Within r2SCAN, Ta$_{2}$Mn$_{3}$Ge (#164) is found to have a volume per atom of 13.4 Å³ per atom. ZrMnSn (Pnma) was studied in r2SCAN, where its crystallographic density D$_{x}$ equals 7.28 g/cm3, its atomization energy per atom equals 4.47 eV atom⁻¹ and its DOS(E$_{F}$) equals 0.251 per eV per atom. Y$_{2}$ZrBi$_{2}$Se (#194) was studied in r2SCAN, where its B$_{0}$ equals 73 GPa. Ge$_{2}$Sb$_{2}$Se$_{7}$ (#59) was studied in r2SCAN+rVV10, where its theoretical electronic band gap equals 0.76 eV. Ni$_{3}$VO$_{5}$ (#166) was studied in r2SCAN+U, where its max. atomic moment equals 1.68 Bohr magnetons and its energy of the lowest non-ferromagnetic order relative to the ferromagnetic state equals -66 meV per magnetic atom. Zn$_{2}$Ni$_{2}$O$_{5}$ (#12) was studied in r2SCAN+U, where its ΔE$_{f}$ equals -1.23 eV atom⁻¹. HoMnPS (#31) was studied in r2SCAN+rVV10 (remark: 4f moments left out), where its magnetization M equals 0.00 μB/atom. Ta2O5 (I41/amd) was studied in r2SCAN+rVV10, where its modulus of rigidity equals 59 GPa and its E equals 164 GPa. As measured, Ta2O5 (phase not stated) has a shear modulus of 58 GPa (effective C44 of textured sputtered film, surface acoustic waves) and a Young's modulus of 144 GPa (film, dual ion beam sputtered, after annealing). Hf2VRu3 (P-3m1) was studied in r2SCAN, where its magnetization M equals 0.00 μB/atom. HfCo$_{3}$B$_{2}$ (#166) was studied in r2SCAN, where its magnetization M equals 0.00 μB/atom. Within r2SCAN+rVV10, a (0001)-oriented surface of PoTeSe (#164) is found to have an E$_{surf}$ of 0.16 J m⁻². Within r2SCAN, Cu$_{3}$RuO$_{5}$ (#2) is found to have a volume per atom of 10.8 Å³ per atom.